DFT results

According to SevenNet-l3i5 (machine-learned potential), W3PN2 (P-62c) has a shear modulus (Hill average) of 116.6 GPa, a Young's modulus (Hill average) of 314.8 GPa, a highest zone-centre vibration of the computed cell of 473.2 cm⁻¹, a Poisson's ratio (Hill average) of 0.350, a longitudinal speed of sound in a polycrystal of 5.907 km/s and a transverse speed of sound in a polycrystal of 2.835 km/s.
At the DFT-HSE06 level, the Al(Sn) defect in KSn2I5 (Fmmm) (1 in every 8 substituted) shows a calculated widest gap near the Fermi level of 1.266 eV, a calculated gap between filled and empty levels of 1.266 eV, a net spin moment of the cell of 1 μB and a largest spin moment on one atom of 0.347 μB.
According to N12, YFe4Ni8 (C2/m) has a density of states within about 0.4 eV of the Fermi level of 1.137 states/eV per atom, a spin polarisation near the Fermi level of -51.16 % and a largest spin moment on one atom of 2.382 μB.
At the DFT-PBEsol level, a neutral H interstitial in MgFeCr3AlO8 (R3m) (28-atom cell) (remark: not the ground state) shows a density of states within about 0.4 eV of the Fermi level of 0.222 states/eV per atom, a spin polarisation near the Fermi level of -97.47 %, a net spin moment of the cell of 25 μB and a largest spin moment on one atom of 3.199 μB.